Computed values

bare (0001) face of ruthenium, reaction [C2H3O2]* + TiCl4 → Cl* + [C2H3O2]TiCl3* at a full inhibitor layer of acetic acid (bound by AcOH → C2H3O2* + ½ H2; 7.6 per nm²), 1.57 nm² cell by optB88-vdW//r2SCAN+rVV10 (remark: not checked against measurements) -> transition-state energy relative to the separated reactants 1.22 eV
gas-phase electron-impact dissociative ionization SiCl3(OSiH3) + e⁻ → SiH3O⁺ (rearranged) + SiCl3 + 2e⁻ by CCSD(T)//ωB97X-D3(BJ) (remark: not checked against measurements) -> thermodynamic threshold energy at 0 K 12.05 eV
gas-phase dissociative ionization e⁻ + TiMeCl3 → TiCl3⁺ + CH3 + 2 e⁻ by ωB97M-V//ωB97X-D3(BJ) (remark: not checked against measurements) -> thermodynamic threshold energy at 0 K 11.29 eV
bilayer-stepped 4H-SiC(0001), otherwise H-saturated, reaction PH2* → PH* + H* (decomposition of an adsorbed fragment; the group's H moves to a surface C atom that is two bonds from its site) at two neighbouring atoms of a step's edge (C-PH2 and bare C), 2.62 nm² cell by transition-state theory on ωB97M-V//r2SCAN+rVV10 (remark: r2SCAN+rVV10 missed its lab check on barriers) -> log10 k (s⁻¹) for barrier crossing from the initial state of the path, 1100 °C 10.5, log10 k (s⁻¹) for barrier crossing from the initial state of the path, 1350 °C 10.9, log10 k (s⁻¹) for barrier crossing from the initial state of the path, 1600 °C 11.2
In-Ga-Zn oxide (amorphous, 4:2:3 metal atomic ratio), O atom (bonded to 4 In; to 3 In without the defect; 2.69 Å from the defect) at an O vacancy holding one H (charge -1; as H on metal; the missing O was bonded to 3 In; nearest metals In at 1.7 Å, In at 2.1 Å, In at 2.3 Å, Ga at 3.0 Å and Zn at 3.1 Å) by HSE06 on r2SCAN geometries (remark: such values missed their lab check; a learned potential made the glass; it may ionize in a larger cell; metals trap two of the electrons, and in HSE06 such forms are almost never as stable as charge +1) -> ¹⁷O quadrupolar coupling constant C_Q -2.09 MHz
aqueous half-reaction [MoO3Cl2(H2O)]²⁻ + H⁺ + e⁻ ⇌ [MoO2Cl2(OH)]²⁻ + H2O by LC-ωPBE-D3(BJ)/SMD//B3LYP-D4 with no outer waters (remark: the same calculation in ωB97M-V/SMD missed its lab check; the method's mean absolute error on like measurements is 0.44 V) -> standard half-cell reduction potential versus SHE 0.36 V
self-trapped holes (a peroxide at charge +2) in amorphous In-Ga-Zn oxide (In:Ga:Zn = 1:4:1), on atoms within a few Å of an O site at the top of the valence band, originally bonded to Ga at 1.82 Å, Ga at 1.91 Å, In at 2.10 Å by HSE06 (remark: a learned potential made the glass; not checked against measurements, and a related check on crystals missed; one site in one model; includes a lasting rearrangement of the glass) -> transition level (2+/0) below Ec 1.95 eV, transition level (2+/0) above Ev 1.07 eV
W_2 on unpassivated Ge(100) p(2×2) (buckled-dimer reconstruction), lowest form found, including any reaction with the surface by PBEsol (remark: the same calculation in r2SCAN+rVV10 missed its lab check; may include a change of the surface itself; an atom lies within the surface; it reacts with the surface, and a lower structure may well be missing) -> Eb/n relative to isolated adatoms (positive = attractive) 0.27 eV, per-atom energy with the bulk metal as zero 2.33 eV, per-atom atomisation energy of the adsorbed cluster into gas-phase atoms, leaving the clean slab 6.81 eV
first transition state in the aqueous cleavage of the Si-N bond of SiF2-NH in the ring SiF2NH(SiH2NH)2 (a cluster model of silicon nitride) by HF with H3O⁺, 3 further explicit waters, etchant at 1 mol/L, its parts already together, associative path; at this point: Si-F forms and H transfer by B3LYP-D4/C-PCM -> Si–N(leaving group) distance 1.695 angstrom, modulus of the imaginary frequency ωi 71 cm^-1, forming Si–F bond distance 2.834 angstrom, entering group–reaction centre–leaving group angle 73 degrees
a free-standing (001) film of 8 cation layers cut from monoclinic (P21/c) HfO2, bare by HSE06 on r2SCAN+rVV10 geometries (remark: not checked against measurements; the k-mesh can miss a band edge) -> average bulk-based EA of the two surfaces 2.81 eV
Al(C2H5)F2···Al(C2H5)2F product complex formed by gas-phase ligand exchange between AlF3 and Al(C2H5)3, singlet by ωB97M-V//ωB97X-D3(BJ) (remark: not checked against measurements) -> H − H(separated reactants) at 298 K -228.4 kJ/mol
a shorted capacitor of polar (Pca21) HfO2 (001) between Si-ended NiSi2(001) electrodes, 8 cation planes thick, fluorite-type NiSi2 strained to fit the film, abrupt single-domain model, polarization counted from cubic fluorite by PBEsol on r2SCAN+rVV10 geometries (remark: not checked against measurements; the electrode is strained by up to 6.7%; an electrode reconstructed) -> normal component of the electric field within the film (negative if directed against the polarisation) -1.0 MV/cm